Simulation summary

compound  symmetry  system  theory  calculated bandgap energy [eV]
cobalt antimonide Co<sub>2</sub>Sb<sub>3</sub>  R-3c  at the lattice parameters of Mo<sub>2</sub>Sb<sub>3</sub>  HSE06  0.0
Ti3VWN5  R3m  -  HSE06  0.0